{"compound": "a-InGaZnO₄ model prepared by cooling at 3 K/ps", "system": "O atom (bonded to 2 In and 1 Zn; 2.77 Å from the defect) at an O vacancy (charge +2; the missing O was bonded to 2 In and 1 Ga; nearest metals In at 2.5 Å, In at 2.6 Å, Ga at 2.6 Å, Ga at 3.2 Å and Zn at 3.2 Å)", "method": "LAK on r²SCAN geometries", "remark": "such values missed their lab check; a learned potential made the glass", "nuclear quadrupole coupling constant C_Q of ¹⁷O [MHz]": 4.55}
{"compound": "the gas-phase dissociative ionization e⁻ + AsEt → As⁺ + C2H5 + 2 e⁻", "method": "PBE0-D3(BJ)//ωB97X-D3(BJ)", "remark": "not checked against measurements; an atom's spin-orbit lowering may be too small", "thermochemical onset at 0 K [eV]": 12.09}
{"compound": "Si (silicon)", "system": "Sn substitutional complexed with a N substitutional, charge 0, spin 1/2, about C3v symmetry, nucleus: Si with 4 Si at 2.35 to 2.36 Å, 6.0 Å from the atom with the most spin, mean of 3 alike", "method": "HSE06", "remark": "the isotropic part lacks core polarization", "smallest-magnitude principal value of the ²⁹Si hyperfine tensor [MHz]": -17.6, "intermediate-magnitude principal value of the ²⁹Si hyperfine tensor [MHz]": -18.2, "²⁹Si A-tensor eigenvalue of greatest magnitude [MHz]": -22.6}
{"compound": "gas-phase dissociative ionization e⁻ + Rh(EtCp)(C2H4) → Rh(C2H4)⁺ + EtCp + 2 e⁻", "method": "PBE0-D3(BJ)//ωB97X-D3(BJ)", "remark": "not checked against measurements", "thermochemical onset at 0 K [eV]": 10.26}
{"compound": "gaseous CrF4⁺", "system": "doublet, cation of: chromium tetrafluoride", "method": "ωB97X-D3(BJ)", "distance from central Cr to ligand F [Å]": 1.631, "smallest F–Cr–F bond angle [degrees]": 105, "max. bond angle F-Cr-F [degrees]": 112}
{"compound": "gaseous RhCp(CO)(SMe2)", "system": "name: carbonyl(cyclopentadienyl)(dimethyl sulfide)rhodium", "method": "ωB97M-V//ωB97X-D3(BJ)", "rhodium 4d content of the orbital containing the added electron in the relaxed negative ion [%]": 47, "carbon 2p content of the orbital containing the added electron in the relaxed negative ion [%]": 21, "sulfur 3p content of the orbital containing the added electron in the relaxed negative ion [%]": 10, "rhodium 5s content of the orbital containing the added electron in the relaxed negative ion [%]": 9, "carbon 2s content of the orbital containing the added electron in the relaxed negative ion [%]": 5, "root-mean-square orbital radius r_rms of the excess electron (relaxed anion) [Å]": 2.1}
{"compound": "amorphous multicomponent oxide with In, Ga and Zn cations in a mole ratio of 3:1:1", "system": "Ga atom (bonded to 4 O; 2.58 Å from the defect) at interstitial H (charge -1; as H on metal; nearest metals In at 1.8 Å, In at 2.2 Å, Ga at 2.6 Å, In at 2.8 Å and In at 3.4 Å)", "method": "r2SCAN", "remark": "not checked against measurements; a learned potential made the glass; usually not the lowest form at this charge; includes a lasting rearrangement of the glass; without the cell's charged background, about 0.2 eV higher per unit of positive charge; with the core hole its sign may differ", "initial-state ΔBE(Ga 1s) vs. the Ga mean in the defect-free film [eV]": 0.08, "initial-state Ga 1s core-level shift (CLS) from the same atom's binding energy in the pristine structure [eV]": -0.24}
{"compound": "C2H4 adsorbed on N-terminated ε-TaN(10-11)", "method": "rev-vdW-DF2", "remark": "this method missed its lab check", "adsorption energy E_ads (negative = bound) [eV]": -2.06, "energy of formation from CH₄(g) and H₂(g) [eV]": 0.30}
{"compound": "sodium–vanadium neutral-atom pair in isolation", "system": "lowest-energy state found, ratio of the interatomic potential to the unscreened nuclear repulsion", "method": "scalar-relativistic r²SCAN", "remark": "not checked against measurements; r2SCAN's free V atom has a configuration that isn't the lowest in CCSD(T)", "screening function φ(0.7 Å)": 0.0367, "screening function φ(0.8 Å)": 0.0278, "screening function φ(0.9 Å)": 0.0214, "screening function φ(1 Å)": 0.0157, "screening function φ(1.1 Å)": 0.0112, "screening function φ(1.2 Å)": 0.00788}
{"compound": "O₂/Ru(101̄5)", "method": "rev-vdW-DF2", "remark": "this method missed its lab check; some starts fell apart, so it may be short-lived", "adsorption energy E_ads (negative = bound) [eV]": -2.83, "energy of formation from H₂O(g) and H₂(g) [eV]": 2.02}
{"compound": "α-quartz silicon dioxide", "space_group": "P3₂21, trigonal", "system": "interstitial Ag, most favourable atomic arrangement for each defect charge", "method": "HSE06", "remark": "not checked against measurements", "change in defect formation energy at -1.5% volumetric strain under hydrostatic deformation, charge state +1, Fermi level at the VBM [meV]": 60, "change in defect formation energy at +1.5% volumetric strain under hydrostatic deformation, charge state +1, Fermi level at the VBM [meV]": -51, "change in defect formation energy at -2% biaxial strain in the (001) plane for charge state +1, with the Fermi level at the VBM [meV]": 192, "change in defect formation energy at +2% biaxial strain in the (001) plane for charge state +1, with the Fermi level at the VBM [meV]": -134, "E_form(ε = -1%) − E_form(ε = 0), uniaxial σ ∥ [100], q = +1, E_F = E_V, lowest-energy orientation [meV]": 11, "E_form(ε = +1%) − E_form(ε = 0), uniaxial σ ∥ [100], q = +1, E_F = E_V, lowest-energy orientation [meV]": -45}
{"compound": "gaseous CrOBr2", "system": "name: dibromooxochromium", "method": "binary-encounter-Bethe (BEB) theory on Hartree-Fock orbitals with an ωB97M-V threshold", "remark": "not checked against measurements; its ionization threshold is unsure; Hartree-Fock's electronic state may differ from DFT's", "total EI cross section (100 eV) [Å²]": 11.2, "total EI cross section (200 eV) [Å²]": 8.84, "total EI cross section (500 eV) [Å²]": 5.24, "total EI cross section (1000 eV) [Å²]": 3.20}
{"compound": "TiN(100), initially unterminated, after 5.6 N/nm² were exchanged for 2 O each", "system": "0.71 nm² surface cell", "method": "r²SCAN+rVV10", "remark": "a rebuilt layer, which a real surface needn't reach", "mean atoms-in-molecules (AIM) charge by Bader partitioning for added O with Ti coordination number 2 [e]": -1.07, "average O–Ti bond length of added O bonded to 2 Ti [Å]": 1.842}
{"compound": "wurtzite AlN co-doped with Zn on 8.33% of cation sites and O on 8.33% of anion sites", "system": "zero stress, one Al₄₄Zn₄N₄₄O₄ special quasirandom structure (SQS)", "method": "r2SCAN", "remark": "not checked against measurements", "cell parameter a [Å]": 3.117, "c [Å]": 4.998}
{"compound": "hydroxylated α-Al2O3(0001), with 15.3 bridging OH per nm²", "system": "C atom (in C8H8O2Ru; bonded to H, 2 C and Ru; C-C 1.43 to 1.52 Å, C-Ru 2.25 Å; one of 2 alike) of the adsorbed product of the step Ru(chd)(CO)3 → Ru(chd)(CO)2* + CO (chd = 1,3-cyclohexadiene), coverage 0.73 per nm²", "method": "r²SCAN ΔSCF on r²SCAN+rVV10 geometries", "remark": "its lab check passed, but had no case like this; the product may have lower forms", "C 1s binding energy (referenced to the vacuum level of the adsorbate-free surface, calibrated to one measured line) [eV]": 288.51}
{"compound": "low-k organosilicate glass (SiCOH) with a 1:1 CH3:Si ratio (Si₂₂C₂₂O₃₃H₆₆ supercell)", "system": "one N2 molecule, static geometry at the minimum-energy site of one simulation cell, centre 2.29 Å from the closest atom of the guest-free glass, closest contact N···H = 2.69 Å", "method": "r²SCAN+rVV10", "remark": "the glass is a bond-switching model", "maximum guest harmonic frequency in the frozen-host approximation [1/cm]": 2490, "guest harm. vib. freq. (2nd highest, glass fixed) [1/cm]": 100, "3rd largest harmonic wavenumber of the guest species with the host immobilized [1/cm]": 80, "4th highest harmonic normal-mode frequency of the gas species with the glass network fixed [1/cm]": 70, "5th highest harmonic normal-mode frequency of the gas species with the glass network fixed [1/cm]": 50, "6th highest harmonic normal-mode frequency of the gas species with the glass network fixed [1/cm]": 40}
{"compound": "dissociation step acacH(ad) → acac(ad) + H(ad) on the Cu(111) facet", "system": "Hacac: acetylacetone (enol), acac: acetylacetonate", "method": "harmonic transition-state theory on optB88-vdW//rev-vdW-DF2", "remark": "the same calculation in rev-vdW-DF2 missed its lab check on barriers", "log10 k_fwd (s⁻¹) at 200 °C": 2.9, "log10 k_fwd (s⁻¹) at 300 °C": 4.6, "log10 k_fwd (s⁻¹) at 400 °C": 5.8, "common logarithm of the rate constant of the back reaction in s⁻¹ per site, at 300 °C and unit coverages": 5.3, "log10 of the reactive sticking coefficient at 300 °C": -5.8}
{"compound": "Cl adsorbed on free-standing monolayer 1T-HfSe₂", "method": "r²SCAN+rVV10", "q at E_F = E_VBM + E_g/2 [e]": -1}
{"compound": "hexagonal 4H-PbTiO₃", "system": "vanishing stress tensor", "method": "r²SCAN+rVV10", "remark": "not checked against measurements; functionals give different forms of the perovskite cell; functionals give different forms of the 4H hexagonal cell; the 4H hexagonal cell's phonons weren't tested", "E − E_perovskite [meV per formula unit]": 328.8}
{"compound": "hydrogenated amorphous silicon carbonitride (SiCN:H) with 39% H (modelled as Si36N22C28H54)", "system": "reaction Si-C + NH3 → Si-NH2 + H-C of one molecule with one Si-C bond, at one 1.85 Å bond picked as typical, with the attacked Si bonded to 1 N and 3 C, and the leaving C to 1 H and 3 Si at angles of 104°, 111° and 116° to the bond", "method": "transition-state theory on r²SCAN+rVV10", "remark": "not checked against measurements; the glass is a bond-switching model; no tunnelling or back reaction", "log10 of the pre-exponential factor in s⁻¹ at 25 °C, including the zero-point contribution": 10.5, "decadic logarithm of the rate coefficient in s⁻¹ for a molecule in the site neighbouring the bond at 400 °C": -17.0, "log₁₀ k_eff (effective rate per bond in s⁻¹, equilibrium with 1 bar gas, 400 °C)": -19.2, "log10 of the pre-exponential factor in s⁻¹ at 400 °C, including the zero-point contribution": 9.9, "decadic logarithm of the rate coefficient in s⁻¹ for a molecule in the site neighbouring the bond at 900 °C": -5.7, "log₁₀ k_eff (effective rate per bond in s⁻¹, equilibrium with 1 bar gas, 900 °C)": -8.7}
{"compound": "unsaturated bond on a Si atom bonded to three N atoms, close to the interface of Si₃N₄ on the polar faces of Al₀.₂₅Ga₀.₇₅N", "system": "5.1 Å into the amorphous Si3N4 from interface 2, the N face, (000-1), of Al0.25Ga0.75N against Si3N4, total charge 0, reaction: Si-H + HF → Si-F + H2", "method": "RPBE + transition-state theory with a kT/h prefactor", "remark": "one path at one site in one model; not checked against measurements", "common logarithm of the forward rate coefficient in s⁻¹, with zero-point correction, at 125 °C": -5.3, "common logarithm of the forward rate coefficient in s⁻¹, with zero-point correction, at 400 °C": 2.3, "log10 of the backward rate constant in s⁻¹, including ZPE correction, at 125 °C": 6.6, "log10 of the backward rate constant in s⁻¹, including ZPE correction, at 400 °C": 9.4}
{"compound": "an O vacancy in amorphous In-Zn oxide (In:Zn = 1:1)", "system": "mean over sites, Fermi level at the conduction band minimum, against ½O2", "method": "HISS", "remark": "a learned potential made the glass; not checked against measurements; some of its traps are shallow in r2SCAN, and may ionise in a larger cell", "formation energy of the defect in the 0 charge state [eV]": 3.61}
{"compound": "bare RuAl(110) surface", "system": "C atom (in C12H13Ru; bonded to H, 2 C and Ru, and to Ru of the surface) of reacted (benzene)(1,3-cyclohexadiene)ruthenium (split into C12H13Ru (on Al and Ru) and H (on Ru)), adsorption density 1.00 nm⁻²", "method": "r²SCAN ΔSCF on r²SCAN+rVV10 geometries", "remark": "not checked against measurements; other products may be lower", "core-level C 1s binding-energy shift (relative to C bonded to H, 2 C and Ru in gaseous Ru(C6H6)(chd), 1.42, 1.43 and 2.13 Å from its heavy neighbours, after adding the adsorbate-free surface's work function) [eV]": -0.29, "initial-state part of the C 1s shift (relative to C bonded to H, 2 C and Ru in gaseous Ru(C6H6)(chd), 1.42, 1.43 and 2.13 Å from its heavy neighbours, after adding the adsorbate-free surface's work function) [eV]": 2.19, "final-state (screening) part of the C 1s shift (relative to C bonded to H, 2 C and Ru in gaseous Ru(C6H6)(chd), 1.42, 1.43 and 2.13 Å from its heavy neighbours, after adding the adsorbate-free surface's work function) [eV]": -2.48}
{"compound": "AlN (aluminum nitride)", "system": "interstitial C, in the q = +2 charge state", "method": "r2SCAN", "shortest C–N interatomic distance [Å]": 1.18, "spring constant for stretching between carbon and the closest nitrogen atom [eV/Å²]": 103.4, "shortest C–Al interatomic distance [Å]": 1.90, "spring constant for stretching between carbon and the closest aluminum atom [eV/Å²]": 14.6, "C–Al distance (2nd to 3rd nearest Al atoms) [Å]": 2.45, "C–Al stretching force constant for the 2nd to 3rd nearest Al atoms [eV/Å²]": 2.8}
{"compound": "amorphous Ga-Zn-O with Ga:Zn = 1:1", "system": "Ga atom (neighbours O at 1.79, 1.83 and 1.86 Å; nearest metal Zn at 2.69 Å; 1.68 Å from the defect) with the most spin in its sphere at an O vacancy (charge +1; the missing O was bonded to 2 Ga and 1 Zn; nearest metals Ga at 1.7 Å, Ga at 1.9 Å, Zn at 2.6 Å, Zn at 2.8 Å and Ga at 3.3 Å)", "method": "r2SCAN", "remark": "not checked against measurements; a learned potential made the glass; it may ionize in a larger cell; this method's Ga and In couplings were 30 to 70% too small in two measured radicals; the isotropic part lacks core polarization; this form is never the stable one in HSE06", "⁶⁹Ga isotropic hyperfine coupling constant [MHz]": 1411, "⁶⁹Ga hyperfine tensor eigenvalue closest to zero [MHz]": 1354, "intermediate-magnitude principal component of the gallium-69 hyperfine interaction [MHz]": 1357, "⁶⁹Ga hyperfine principal value (largest in magnitude) [MHz]": 1522}
{"compound": "fluorine incorporated in place of oxygen in an amorphous oxide of In, Ga and Zn in the atomic ratio 2:1:2", "system": "Fermi level at E_c, reference states 1/2 F₂ and 1/2 O₂, first shell of the O site before defect formation: Ga 1.94 Å, Zn 1.98 Å, Zn 1.99 Å, In 2.22 Å", "method": "r2SCAN", "remark": "a learned potential made the glass; not checked against measurements; one site in one model; in a larger cell the conduction band may take its electrons", "formation energy of the defect in the -1 charge state [eV]": 1.50}
{"compound": "non-crystalline Si₃N₄ with 4.3 surface NH₂ and 4.3 surface NH per square nanometer", "system": "reaction C6H4N3* + H2O → benzotriazole + OH* at a full inhibitor layer of benzotriazole (bound by benzotriazole + NH2* → C6H4N3* + NH3; 3.4 per nm²), 1.16 nm² supercell", "method": "optB88-vdW//r²SCAN+rVV10", "remark": "r2SCAN+rVV10 missed its lab check on layers' densities and losses; its edge-sharing tetrahedra may be unusually reactive; one patch of a glass that a learned potential made; the slab has a lower form", "ΔE, separated reactants → adsorbed products [eV]": -0.70, "energy of the separated products relative to the separated reactants [eV]": -0.14, "energy required to desorb the gaseous product [eV]": 0.56}
{"compound": "interstitial B in the subsurface of Co/Si-terminated CoSi(100)", "system": "1.3 × 10¹⁴ B atoms/cm², most stable position down to a depth of 2.15 Å", "method": "rev-vdW-DF2", "remark": "a host atom moved far off its site; metastable, as a structure with a displaced host atom lies lower", "B vib. freq. (fixed host, min. of 3 modes) [1/cm]": 333, "B vib. freq. (fixed host, 2nd highest of 3 modes) [1/cm]": 440, "highest of three vibrational eigenfrequencies with only the B atom free to move [1/cm]": 682}
{"compound": "nitrogen incorporated in place of oxygen in an amorphous oxide of In, Ga and Zn in the atomic ratio 1:4:1", "system": "site average", "method": "HISS", "remark": "a learned potential made the glass; not checked against measurements, and a related check on crystals missed; a single hole may be bound too weakly", "donor ionization energy (0/+1) [eV]": 1.57, "E_c − ε(-1/0) [eV]": 1.39, "ε(0/+1) − E_v [eV]": 2.35, "acceptor ionization energy (-1/0) [eV]": 2.53}
{"compound": "Mg/Ti co-substituted wurtzite Al₀.₆₇Sc₀.₃₃N with cation-site fractions of 2.08% Mg and 2.08% Ti", "system": "zero stress, one Al₃₀Sc₁₆TiMgN₄₈ special quasirandom structure (SQS)", "method": "r²SCAN+rVV10", "κ_⊥ (static, perpendicular to c, fixed strain)": 9.58, "static dielectric constant parallel to c at constant strain, ε_∥^S": 13.44}
{"compound": "vitreous Ta₂O₅", "system": "reaction Ta-O + HF → Ta-F + H-O of one molecule with one Ta-O bond, final state of the reaction at one typical site: 1.9 Å bond, attacked Ta with 6 O neighbors, leaving O with 3 Ta neighbors, angles to the bond 125° and 140°", "method": "r²SCAN+rVV10", "remark": "a learned potential made the glass; the molecule splits at another bond first; the attacked bond doesn't fully break", "net charge on the attacked Ta by Bader partitioning [e]": 3.00, "QTAIM charge of the leaving O atom [e]": -1.31, "Bader charge of the molecule-derived F [e]": -0.71, "Bader charge of the transferred hydrogen [e]": 0.68}
{"compound": "polar o-phase (Pca21) Hf₀.₇₅Zr₀.₂₅O₂ containing uncompensated O vacancies at a site concentration of 6.25%", "system": "zero stress, one Hf₂₄Zr₈O₆₀ special quasirandom structure (SQS)", "method": "r²SCAN+rVV10", "mean BEC of Hf [e]": 5.24, "mean BEC of Zr [e]": 4.67, "mean BEC of O [e]": -2.72}